Calculated properties

transition-state theory on r2SCAN+rVV10 predicts that tetraisopropoxohafnium adsorbed on a full inhibitor layer of bis(dimethylamino)dimethylsilane (bound by SiMe2(NMe2)2 + H* → SiC4H12N* + C2H7N; 1.7 per nm²), less one molecule per cell, on amorphous HfO2 with 6.7 OH per 100 Å² of surface (1.19 nm² cell, gas at 10 Pa) (remark: not checked against measurements; crowded by its periodic images; one patch of a glass that a learned potential made; with estimated vibrations) has a log10 of the equilibrium fractional coverage by the intact molecule at 250 °C, ignoring reactions of -2.3.